Relaxed structures from a DFT study of Sn on Cd's site at the Te core of the 30° Shockley partial in CdTe (F-43m)

They can include metastable forms and reference structures, such as a clean host or a free molecule. Learned potentials proposed many of the starting structures, and made any amorphous part.

The defect in the perfect supercell (Cd287SnTe288, charge -2), relaxed in r2SCAN:
576
Lattice="24.0947 -22.7167 0 24.0947 22.7167 0 0 0 18.5481" pbc="T T T"
Cd 24.093 -22.713 0
Te 24.091 -19.875 0
Cd 26.768 -18.93 0.001
Te 18.739 -16.093 0
Te 26.766 -16.091 0.001
Cd 21.414 -15.145 0
Cd 29.442 -15.144 0.004
Te 13.387 -12.304 0
Te 21.414 -12.305 0.001
Te 29.431 -12.304 0.006
Cd 16.063 -11.357 0
Cd 24.09 -11.358 0.001
Cd 32.1 -11.348 0.023
Te 16.063 -8.517 0
Te 24.093 -8.518 0
Te 32.119 -8.512 0.004
Cd 10.711 -7.569 0
Cd 18.74 -7.57 0
Cd 26.769 -7.569 0
Te 10.71 -4.729 0
Te 18.741 -4.73 0
Te 26.774 -4.731 0.001
Te 34.834 -4.693 0.001
Cd 5.356 -3.783 0.001
Cd 13.387 -3.782 0
Cd 21.419 -3.786 0
Cd 29.451 -3.783 0.002
Te 5.356 -0.944 0.001
Te 13.387 -0.942 0
Te 21.42 -0.946 0
Te 29.452 -0.944 0
Te 45.511 -0.939 0.001
Cd 8.034 0.003 0.001
Cd 16.064 0.006 0
Cd 24.097 0.001 0
Te 8.035 2.844 0.001
Te 16.063 2.848 -0.001
Te 24.097 2.841 0
Te 32.128 2.841 0
Te 40.157 2.837 0.001
Cd 10.713 3.791 0.003
Cd 26.775 3.788 0
Cd 34.807 3.784 0.001
Cd 42.832 3.783 -0.001
Te 10.716 6.634 0.004
Te 26.775 6.627 0
Te 34.805 6.624 0.001
Cd 21.423 7.574 0.003
Cd 29.452 7.575 0
Cd 37.482 7.572 0
Te 29.452 10.414 0
Cd 24.101 11.364 -0.002
Cd 32.13 11.36 0
Te 24.1 14.202 0.004
Te 32.129 14.2 0
Cd 26.778 15.149 0.002
Te 26.773 17.988 0.001
Cd 34.776 -7.51 0.062
Cd 16.143 11.344 0.137
Te 16.121 14.224 0.099
Cd 22.752 -18.931 2.32
Te 22.752 -16.091 2.32
Te 30.786 -16.09 2.319
Cd 17.4 -15.146 2.318
Cd 25.428 -15.145 2.32
Te 17.4 -12.305 2.319
Te 25.424 -12.305 2.322
Te 33.465 -12.302 2.32
Cd 12.05 -11.357 2.318
Cd 20.076 -11.357 2.319
Cd 28.097 -11.355 2.326
Te 12.049 -8.517 2.319
Te 20.078 -8.517 2.319
Te 28.104 -8.516 2.321
Te 36.133 -8.522 2.332
Cd 14.725 -7.57 2.318
Cd 22.755 -7.572 2.318
Cd 30.777 -7.565 2.322
Te 6.694 -4.731 2.32
Te 14.725 -4.729 2.319
Te 22.758 -4.733 2.318
Te 30.794 -4.727 2.318
Te 38.802 -4.691 2.294
Cd 9.371 -3.785 2.319
Cd 17.402 -3.783 2.318
Cd 25.434 -3.784 2.318
Cd 33.474 -3.776 2.311
Cd 41.494 -3.796 2.315
Te 1.338 -0.944 2.318
Te 9.371 -0.945 2.32
Te 17.402 -0.942 2.318
Te 25.436 -0.945 2.318
Te 33.465 -0.938 2.319
Te 41.492 -0.949 2.315
Cd 4.015 0.001 2.319
Cd 12.048 0 2.319
Cd 20.08 0.002 2.316
Cd 28.113 0.002 2.317
Cd 36.152 -0.018 2.303
Cd 44.165 0 2.318
Te 4.015 2.841 2.318
Te 12.047 2.841 2.321
Te 20.08 2.842 2.314
Te 28.113 2.841 2.318
Te 36.145 2.827 2.315
Te 44.171 2.84 2.319
Cd 6.692 3.786 2.318
Cd 14.721 3.791 2.316
Cd 22.758 3.786 2.318
Cd 30.791 3.787 2.317
Cd 38.818 3.784 2.317
Te 14.718 6.634 2.314
Te 22.76 6.626 2.319
Te 30.79 6.627 2.318
Te 38.818 6.624 2.319
Cd 17.412 7.519 2.331
Cd 9.365 7.575 2.32
Cd 25.438 7.575 2.318
Cd 33.468 7.573 2.318
Te 25.437 10.414 2.317
Te 33.468 10.413 2.318
Cd 12.05 11.351 2.31
Cd 20.114 11.369 2.326
Cd 28.115 11.361 2.318
Te 20.086 14.205 2.322
Te 28.114 14.201 2.32
Cd 30.792 15.146 2.32
Cd 22.765 15.152 2.324
Te 22.752 17.99 2.314
Cd 25.43 18.934 2.317
Cd 38.777 -7.508 2.368
Te 17.454 10.361 2.399
Te 24.094 -19.875 4.638
Cd 26.77 -18.929 4.637
Te 18.739 -16.09 4.638
Te 26.771 -16.089 4.638
Cd 21.415 -15.143 4.638
Cd 29.447 -15.142 4.638
Te 13.386 -12.305 4.637
Te 21.413 -12.303 4.639
Te 29.448 -12.302 4.638
Cd 16.062 -11.357 4.636
Cd 24.089 -11.356 4.641
Cd 32.124 -11.352 4.639
Te 16.063 -8.517 4.637
Te 24.091 -8.517 4.638
Te 32.121 -8.514 4.639
Cd 10.711 -7.571 4.638
Cd 18.739 -7.57 4.637
Cd 26.767 -7.567 4.639
Cd 34.794 -7.56 4.647
Te 10.71 -4.731 4.638
Te 18.74 -4.73 4.637
Te 26.774 -4.729 4.637
Te 34.803 -4.725 4.637
Te 42.834 -4.727 4.639
Cd 5.354 -3.783 4.637
Cd 13.387 -3.785 4.638
Cd 21.419 -3.787 4.636
Cd 29.452 -3.782 4.635
Cd 37.483 -3.776 4.63
Te 5.354 -0.944 4.638
Te 13.386 -0.945 4.638
Te 21.42 -0.947 4.633
Te 29.45 -0.943 4.637
Te 37.48 -0.938 4.639
Te 45.511 -0.943 4.636
Cd -0.002 0.002 4.637
Cd 8.031 0.002 4.638
Cd 16.063 0.002 4.636
Cd 24.097 0 4.636
Cd 32.128 0.005 4.637
Cd 40.16 0 4.632
Te 8.031 2.842 4.638
Te 16.062 2.843 4.635
Te 24.098 2.84 4.636
Te 32.128 2.844 4.637
Te 40.157 2.841 4.637
Cd 10.707 3.789 4.638
Cd 18.746 3.769 4.643
Cd 26.776 3.787 4.636
Cd 34.808 3.782 4.63
Cd 42.833 3.787 4.637
Te 10.709 6.63 4.637
Te 26.776 6.627 4.636
Te 34.805 6.623 4.636
Cd 13.386 7.575 4.64
Cd 21.426 7.572 4.638
Cd 29.453 7.574 4.636
Cd 37.481 7.572 4.637
Te 13.383 10.416 4.638
Te 21.436 10.412 4.646
Te 29.454 10.414 4.636
Cd 24.111 11.363 4.641
Cd 32.132 11.359 4.637
Te 16.064 14.206 4.638
Te 24.101 14.201 4.641
Te 32.13 14.199 4.638
Cd 18.744 15.156 4.64
Cd 26.778 15.15 4.638
Te 26.771 17.989 4.636
Cd 21.418 18.935 4.636
Te 18.754 6.608 4.652
Cd 16.054 11.37 4.657
Cd 22.754 -18.929 6.956
Te 22.755 -16.09 6.956
Te 30.787 -16.089 6.956
Cd 17.4 -15.143 6.956
Cd 25.431 -15.143 6.956
Te 17.399 -12.303 6.956
Te 25.432 -12.303 6.956
Te 33.463 -12.303 6.956
Cd 12.049 -11.358 6.956
Cd 20.075 -11.356 6.956
Cd 28.109 -11.356 6.956
Cd 36.136 -11.35 6.956
Te 12.049 -8.518 6.956
Te 20.077 -8.516 6.956
Te 28.106 -8.517 6.956
Te 36.144 -8.512 6.956
Cd 14.726 -7.572 6.956
Cd 22.753 -7.569 6.956
Cd 30.781 -7.566 6.956
Cd 38.822 -7.56 6.956
Te 6.693 -4.729 6.956
Te 14.725 -4.732 6.956
Te 22.757 -4.73 6.956
Te 30.788 -4.728 6.956
Te 38.814 -4.724 6.956
Cd 9.371 -3.784 6.956
Cd 17.401 -3.784 6.956
Cd 25.435 -3.783 6.956
Cd 33.466 -3.781 6.956
Cd 41.492 -3.781 6.956
Te 1.337 -0.944 6.956
Te 9.37 -0.944 6.956
Te 17.401 -0.944 6.956
Te 25.434 -0.944 6.956
Te 33.464 -0.942 6.956
Te 41.495 -0.942 6.956
Cd 4.014 0.002 6.956
Cd 12.047 0.002 6.956
Cd 20.083 -0.013 6.956
Cd 28.112 0.002 6.956
Cd 36.141 0.007 6.956
Cd 44.172 0.001 6.956
Te 4.015 2.842 6.956
Te 12.048 2.843 6.956
Te 20.089 2.826 6.956
Te 28.113 2.842 6.956
Te 36.141 2.845 6.956
Te 44.172 2.841 6.956
Cd 6.691 3.788 6.956
Cd 14.726 3.785 6.956
Cd 22.762 3.785 6.956
Cd 30.79 3.79 6.956
Cd 38.82 3.786 6.956
Te 14.726 6.627 6.956
Te 22.764 6.624 6.956
Te 30.79 6.629 6.956
Te 38.819 6.626 6.956
Cd 9.369 7.574 6.956
Cd 17.402 7.571 6.956
Cd 25.441 7.572 6.956
Cd 33.47 7.569 6.956
Te 17.41 10.412 6.956
Te 25.448 10.412 6.956
Te 33.468 10.41 6.956
Cd 20.087 11.363 6.956
Cd 28.124 11.362 6.956
Te 20.081 14.201 6.956
Te 28.116 14.202 6.956
Cd 30.793 15.148 6.956
Cd 22.759 15.15 6.956
Te 22.756 17.988 6.956
Cd 25.433 18.934 6.956
Te 24.094 -19.875 9.275
Cd 26.77 -18.929 9.275
Te 18.739 -16.09 9.274
Te 26.771 -16.089 9.274
Cd 21.415 -15.143 9.274
Cd 29.447 -15.142 9.274
Te 13.386 -12.305 9.275
Te 21.413 -12.303 9.274
Te 29.448 -12.302 9.274
Cd 16.062 -11.357 9.275
Cd 24.089 -11.356 9.271
Cd 32.124 -11.352 9.273
Te 16.063 -8.517 9.275
Te 24.091 -8.517 9.274
Te 32.12 -8.514 9.274
Cd 10.711 -7.571 9.274
Cd 18.739 -7.57 9.275
Cd 26.767 -7.567 9.273
Cd 34.794 -7.56 9.265
Te 10.71 -4.731 9.274
Te 18.74 -4.73 9.275
Te 26.774 -4.729 9.275
Te 34.803 -4.725 9.275
Te 42.834 -4.726 9.274
Cd 5.355 -3.783 9.275
Cd 13.387 -3.785 9.274
Cd 21.419 -3.787 9.276
Cd 29.452 -3.782 9.276
Cd 37.482 -3.775 9.282
Te 5.354 -0.944 9.275
Te 13.386 -0.944 9.274
Te 21.42 -0.948 9.278
Te 29.45 -0.943 9.275
Te 37.48 -0.938 9.273
Te 45.51 -0.943 9.276
Cd -0.002 0.002 9.275
Cd 8.031 0.002 9.274
Cd 16.063 0.002 9.275
Cd 24.097 0 9.275
Cd 32.128 0.005 9.274
Cd 40.16 0 9.28
Te 8.031 2.842 9.274
Te 16.062 2.843 9.277
Te 24.098 2.84 9.276
Te 32.128 2.844 9.275
Te 40.157 2.841 9.275
Cd 10.707 3.789 9.273
Cd 18.746 3.769 9.269
Cd 26.776 3.787 9.275
Cd 34.808 3.782 9.281
Cd 42.833 3.787 9.275
Te 10.709 6.63 9.275
Te 18.754 6.608 9.261
Te 26.776 6.627 9.276
Te 34.805 6.623 9.277
Cd 13.386 7.576 9.272
Cd 21.426 7.572 9.274
Cd 29.453 7.574 9.275
Cd 37.481 7.572 9.275
Te 13.383 10.416 9.275
Te 21.435 10.412 9.267
Te 29.454 10.414 9.277
Cd 16.055 11.37 9.256
Cd 24.111 11.362 9.271
Cd 32.132 11.359 9.275
Te 16.064 14.206 9.274
Te 24.102 14.201 9.271
Te 32.13 14.199 9.274
Cd 18.743 15.156 9.273
Cd 26.778 15.15 9.274
Te 26.771 17.989 9.276
Cd 21.418 18.935 9.276
Cd 38.776 -7.507 11.543
Te 17.454 10.361 11.515
Cd 22.752 -18.931 11.592
Te 22.752 -16.091 11.593
Te 30.786 -16.09 11.593
Cd 17.4 -15.146 11.594
Cd 25.428 -15.145 11.591
Te 17.4 -12.305 11.594
Te 25.424 -12.305 11.59
Te 33.465 -12.302 11.592
Cd 12.05 -11.357 11.594
Cd 20.076 -11.357 11.593
Cd 28.097 -11.355 11.585
Te 12.049 -8.517 11.594
Te 20.078 -8.518 11.594
Te 28.104 -8.516 11.591
Te 36.133 -8.522 11.58
Cd 14.725 -7.57 11.594
Cd 22.755 -7.572 11.594
Cd 30.777 -7.565 11.59
Te 6.694 -4.731 11.593
Te 14.725 -4.729 11.594
Te 22.758 -4.733 11.594
Te 30.794 -4.727 11.593
Te 38.801 -4.691 11.618
Cd 9.371 -3.784 11.593
Cd 17.402 -3.783 11.594
Cd 25.434 -3.785 11.593
Cd 33.474 -3.775 11.6
Cd 41.493 -3.796 11.597
Te 1.338 -0.944 11.594
Te 9.371 -0.944 11.592
Te 17.402 -0.942 11.594
Te 25.436 -0.945 11.594
Te 33.465 -0.938 11.593
Te 41.492 -0.949 11.598
Cd 4.015 0.001 11.593
Cd 12.048 0 11.592
Cd 20.08 0.002 11.595
Cd 28.113 0.002 11.594
Cd 36.152 -0.018 11.609
Cd 44.164 0 11.594
Te 4.015 2.841 11.594
Te 12.047 2.841 11.591
Te 20.08 2.842 11.597
Te 28.113 2.841 11.594
Te 36.145 2.827 11.597
Te 44.171 2.84 11.593
Cd 6.692 3.786 11.594
Cd 14.721 3.791 11.595
Cd 22.759 3.786 11.594
Cd 30.791 3.787 11.595
Cd 38.818 3.784 11.595
Te 14.718 6.634 11.598
Te 22.76 6.626 11.594
Te 30.79 6.627 11.594
Te 38.818 6.624 11.594
Cd 17.411 7.52 11.581
Cd 9.365 7.575 11.592
Cd 25.438 7.575 11.594
Cd 33.468 7.573 11.594
Te 25.437 10.414 11.595
Te 33.468 10.413 11.594
Cd 12.05 11.35 11.601
Cd 20.114 11.369 11.586
Cd 28.115 11.361 11.594
Te 20.087 14.205 11.59
Te 28.114 14.201 11.592
Cd 30.792 15.146 11.592
Cd 22.766 15.152 11.588
Te 22.752 17.99 11.598
Cd 25.43 18.934 11.595
Cd 34.775 -7.509 13.849
Cd 16.143 11.346 13.776
Te 16.12 14.226 13.814
Cd 24.093 -22.713 13.912
Te 24.091 -19.875 13.912
Cd 26.768 -18.93 13.911
Te 18.738 -16.093 13.912
Te 26.766 -16.091 13.911
Cd 21.414 -15.145 13.912
Cd 29.442 -15.144 13.909
Te 13.387 -12.304 13.912
Te 21.414 -12.305 13.912
Te 29.43 -12.304 13.906
Cd 16.063 -11.357 13.912
Cd 24.09 -11.358 13.911
Cd 32.1 -11.348 13.889
Te 16.063 -8.517 13.912
Te 24.093 -8.518 13.912
Te 32.119 -8.512 13.908
Cd 10.711 -7.569 13.912
Cd 18.74 -7.57 13.912
Cd 26.769 -7.569 13.912
Te 10.71 -4.729 13.912
Te 18.741 -4.73 13.912
Te 26.774 -4.731 13.911
Te 34.834 -4.693 13.91
Te 42.82 -4.693 13.939
Cd 5.356 -3.783 13.911
Cd 13.387 -3.782 13.912
Cd 21.419 -3.786 13.912
Cd 29.451 -3.783 13.909
Te 37.487 -0.974 13.922
Te 5.356 -0.944 13.911
Te 13.387 -0.942 13.912
Te 21.42 -0.946 13.912
Te 29.452 -0.944 13.912
Te 45.511 -0.939 13.911
Cd 8.034 0.003 13.911
Cd 16.064 0.006 13.912
Cd 24.097 0.001 13.912
Cd 32.132 0 13.918
Cd 40.151 -0.003 13.922
Te 8.035 2.844 13.911
Te 16.063 2.848 13.913
Te 24.098 2.841 13.912
Te 32.128 2.841 13.912
Te 40.157 2.837 13.912
Cd 10.713 3.791 13.909
Cd 18.742 3.79 13.917
Cd 26.775 3.788 13.912
Cd 34.807 3.784 13.911
Cd 42.833 3.783 13.913
Te 10.716 6.634 13.908
Te 18.742 6.632 13.921
Te 26.775 6.627 13.912
Te 34.805 6.625 13.911
Cd 13.388 7.603 13.916
Cd 21.423 7.574 13.91
Cd 29.452 7.574 13.912
Cd 37.482 7.572 13.912
Te 21.421 10.415 13.915
Te 29.452 10.414 13.912
Te 13.398 10.452 13.934
Cd 24.101 11.364 13.914
Cd 32.13 11.36 13.912
Te 24.101 14.202 13.908
Te 32.129 14.2 13.912
Cd 26.778 15.149 13.91
Cd 18.808 15.206 13.921
Te 26.773 17.988 13.911
Cd 21.406 18.94 13.916
Cd 37.573 -3.822 14.072
Cd 22.745 -18.937 16.23
Te 22.75 -16.095 16.23
Te 30.766 -16.107 16.23
Cd 17.4 -15.145 16.23
Cd 25.426 -15.147 16.23
Te 33.365 -12.354 16.23
Te 17.401 -12.305 16.23
Te 25.426 -12.307 16.23
Cd 12.049 -11.357 16.23
Cd 20.076 -11.357 16.23
Cd 28.101 -11.357 16.23
Cd 35.98 -11.372 16.23
Te 12.049 -8.517 16.23
Te 20.078 -8.518 16.23
Te 28.108 -8.518 16.23
Te 36.026 -8.492 16.229
Cd 14.725 -7.57 16.23
Cd 22.755 -7.571 16.23
Cd 30.782 -7.563 16.23
Te 38.819 -5.066 16.23
Te 6.695 -4.729 16.23
Te 14.725 -4.73 16.23
Te 22.758 -4.732 16.23
Te 30.787 -4.728 16.23
Cd 9.372 -3.782 16.23
Cd 17.402 -3.783 16.23
Cd 25.435 -3.784 16.23
Cd 33.469 -3.796 16.23
Cd 41.31 -3.823 16.23
Te 41.482 -0.975 16.23
Te 1.336 -0.947 16.23
Te 9.372 -0.942 16.23
Te 17.402 -0.942 16.23
Te 25.436 -0.945 16.23
Te 33.471 -0.95 16.23
Cd 4.013 -0.005 16.23
Cd 12.049 0.006 16.23
Cd 20.081 -0.001 16.23
Cd 28.113 0.001 16.23
Cd 36.155 -0.003 16.23
Cd 44.153 -0.019 16.23
Te 4.007 2.834 16.23
Te 12.05 2.848 16.23
Te 20.083 2.84 16.23
Te 28.113 2.841 16.23
Te 36.142 2.838 16.23
Te 44.166 2.826 16.23
Cd 6.684 3.771 16.23
Cd 14.725 3.798 16.23
Cd 22.76 3.788 16.23
Cd 30.791 3.788 16.23
Cd 38.819 3.783 16.23
Te 14.725 6.642 16.23
Te 22.758 6.629 16.23
Te 30.79 6.628 16.23
Te 38.819 6.625 16.23
Cd 9.352 7.521 16.23
Cd 17.398 7.602 16.23
Cd 25.437 7.574 16.23
Cd 33.468 7.572 16.23
Te 25.438 10.414 16.23
Te 33.467 10.412 16.23
Te 17.378 10.451 16.23
Cd 20.071 11.35 16.23
Cd 28.116 11.362 16.23
Sn 14.723 13.277 16.23
Te 20.098 14.194 16.231
Te 28.113 14.202 16.23
Cd 30.791 15.148 16.23
Cd 22.773 15.153 16.23
Te 22.755 17.99 16.23
Cd 25.432 18.931 16.23
Cd 37.573 -3.822 18.388
Te 42.82 -4.693 18.521
Te 37.487 -0.974 18.537
Cd 32.132 0 18.542
Cd 40.151 -0.003 18.538
Cd 18.742 3.79 18.543
Te 18.742 6.632 18.539
Cd 13.388 7.602 18.544
Te 21.421 10.415 18.546
Te 13.398 10.451 18.527
Cd 18.808 15.207 18.539
Cd 21.407 18.94 18.545
